Computed values

[DFT (r2SCAN)] Mo on the Si site at the (011) twin boundary in MnP-type NiSi, with 3.01 solute atoms per square nanometre (remark: the solute's site lies off the boundary plane; the solute changed the boundary's structure): shortest Mo-Ni distance = 2.52 Å, shortest Mo-Si distance = 2.58 Å, Bader charge of the Mo solute = 0.66 e, expansion normal to the boundary, relative to the clean one = 0.18 Å